Simulation summary

PBEsol gives a substitutional arsenic impurity at the antimony site in AlSb (zero net charge) an onsite force constant Φ_ii of the arsenic atom along any direction of 8.7 eV/Å².
r2SCAN + a Boltzmann size-effect model gives hexagonal Ni3Sn ((10-10) single crystal, transport along [0001], fully diffuse surface scattering (p = 0)) (remark: not checked against measurements; its bulk resistivity comes from a calculation that missed its lab check) an electrical resistivity at T = 295 K for a square cross-section interconnect line with 5 nm width of 17.8 μΩ cm, an electrical resistivity at T = 295 K for a square cross-section interconnect line with 10 nm width of 12.4 μΩ cm and an electrical resistivity at T = 295 K for a square cross-section interconnect line with 20 nm width of 9.62 μΩ cm.
optB88-vdW//rev-vdW-DF2 predicts that the Co(CH2CHCH2)(CO)2/CoSi(100) adsorption system (Co/Si-terminated, 3.8 CO/nm² preadsorbed) (cell cross-section 1.56 nm^2) (remark: the same calculation in rev-vdW-DF2 missed its lab check on clean surfaces; an adsorbed state may be short-lived) has an E_f (vs. Co(s), CH4(g), H2O(g), H2(g)) of 4.19 eV.
LAK on r2SCAN geometries predicts that an In atom (with a share of the trapped electrons; neighbours O at 2.19, 2.31, 2.32 and 2.33 Å; nearest metal In at 2.95 Å; 4.58 Å from the defect) at interstitial H (charge -1; as a hydroxyl; nearest metals In at 2.5 Å, Zn at 2.6 Å, In at 2.6 Å, Ga at 2.8 Å and Zn at 2.8 Å) in amorphous InGaZnO4 (cooled at 3 K/ps) (remark: such values missed their lab check, which had only other elements; a learned potential made the glass; it may ionize in a larger cell; metals trap two of the electrons, and in HSE06 such forms are almost never as stable as charge +1; the sign means little, as η is near 1) has a ¹¹⁵In quadrupolar coupling constant C_Q of 335 MHz and an EFG asymmetry parameter η of 0.96.
r2SCAN+rVV10 predicts that ZrO2 (polar orthorhombic Pca2₁) doped with Ba on 3.12% of the cation sublattice and charge-balanced by vacancies on 1.56% of O sites (Zr31BaO63 SQS (one configuration), (001) film strained biaxially by +1%, collective polarization reversal, o-t-o path) (remark: this method missed its lab check; the tetragonal structure is no minimum here, so the path may pass by others; real films switch at far lower fields) has an ideal coercive field from the steepest point of the switching energy profile, forward of 9.0 MV/cm and an intrinsic coercive field for backward switching, from the steepest slope of the energy path of 2.4 MV/cm.
r2SCAN on r2SCAN+rVV10 geometries predicts that a surface O atom (bonded to Si, and to Hf of the adsorbate; 0.2 Å below the adsorbate-free surface's top heavy atom) beside reacted HfI4 (inserted into a surface Si-O bond) on dehydrated amorphous SiO2 with strained, exposed Si sites and 1.4 free OH/nm² (at a coverage of 0.69/nm²) (remark: one small patch, and a learned potential made the glass; the surface is metastable, as it has a lower form; other products may be lower) has a net Bader charge of the oxygen atom in the ground state of -1.42 e and a q_Bader(O) with the core hole (hole charge included) of -0.85 e.
optB86b-vdW on r2SCAN geometries predicts that a substitutional silicon impurity at the nitrogen site in cubic HfN [Fm-3m] (chemical-potential range limited by precipitation of the pure elements or by vacancies forming spontaneously, without other compounds as competing phases) (remark: not checked against measurements) has a defect formation energy of dissolved Si, Hf-rich chemical potentials, bulk Si reference of 2.50 eV and a defect formation energy of dissolved Si, N-rich chemical potentials, bulk Si reference of 4.16 eV.
r2SCAN gives H_i near the pseudomorphic Si0.75Ge0.25/Si(001) interface (4.1 Å into the Si from interface 1, bonded to 2 Si at charge +1, bonded to 1 Si at charge -1, Fermi level at the VBM of Si0.75Ge0.25, against H2 molecules) (remark: one site in one model; its depth differs with its charge; not checked against measurements) a defect formation energy in charge state +1 of 1.32 eV.
ωB97M-V//ωB97X-D3(BJ) predicts that Ag–O bond cleavage on electron attachment to gas-phase AgO giving O⁻ and neutral Ag (remark: not checked against measurements) has a thermodynamic threshold energy at 0 K of 0.63 eV.
CCSD(T)//ωB97X-D3(BJ) gives the reaction SiH2(OH)(g) → SiH2(g) + OH(g) (remark: not checked against measurements) a dissociation energy at 0 K of 4.22 eV.
HSE06 on r2SCAN geometries gives a Zn atom (bonded to 4 O at 1.93 to 2.11 Å) in amorphous mixed oxide of indium, gallium and zinc in the atomic proportions 3:1:2 (melt-quench model no. 7, without defects) (remark: such values missed their lab check; a learned potential made the glass) a C_Q(⁶⁷Zn) of -21.0 MHz.
B2GP-PLYP-D3(BJ)//ωB97X-D3(BJ) gives gaseous Co(NMe2) (name: (dimethylamido)cobalt) (remark: a ground state's spin is unsure) an E_el(quintet) − E_el(triplet) of -0.04 eV.
RPBE + transition-state theory with r2SCAN vibrations gives a silicon self-interstitial in tetragonal Pt2Si [I4/mmm] (remark: the same calculation in r2SCAN missed its lab check on diffusion in compounds) a log10 of the basal-plane defect diffusion coefficient in cm²/s at 300 °C of -11.3.
optB88-vdW//rev-vdW-DF2 gives the reaction CH3* → CH2* + H* on Si-terminated ZrSi2(021) (axes c < a < b) (remark: the same calculation in rev-vdW-DF2 missed its lab check) a forward barrier E_a,fwd, referenced to the adsorbed reactant of 1.08 eV.
r2SCAN+rVV10 predicts that the H-terminated Si(111) surface, one H atop each top Si atom, after I substitution of 0.9 H nm⁻² (1.15 nm^2 surface supercell) (remark: from a provisional projection) has a mean ICOHP of the intact Si–Si back bonds before modification, for surface Si bonded to 1 I of the added atoms of -5.55 eV and an average back-bond ICOHP to Si after surface modification (unbroken bonds, surface Si with 1 added I) of -5.55 eV.
r2SCAN gives the Si vacancy on Mo/Si-terminated A15 Mo3Si(211) (bulk-terminated, minimum-surface-energy termination) (remark: not checked against measurements; a lower path may exist; this ideal face wouldn't be stable in equilibrium) a Vineyard attempt frequency across [01-1] of 26 THz and a magnitude of the imaginary mode frequency at the saddle point for the hop across [01-1] of 3.3 THz.